Computed values

| compound | system | method | remark | energy relative to the separated atoms at R = 0.125 Å [eV] | energy relative to the separated atoms at R = 0.15 Å [eV] | energy relative to the separated atoms at R = 0.2 Å [eV] | energy relative to the separated atoms at R = 0.25 Å [eV] | energy relative to the separated atoms at R = 0.3 Å [eV] | energy relative to the separated atoms at R = 0.35 Å [eV] |
|---|---|---|---|---|---|---|---|---|---|
| pair of neutral F and V atoms in vacuum | lowest state found, E(AB) − E(A) − E(B) | scalar-relativistic r2SCAN | not checked against measurements | 10248.5 | 7467.1 | 4286.7 | 2660.7 | 1767.0 | 1240.4 |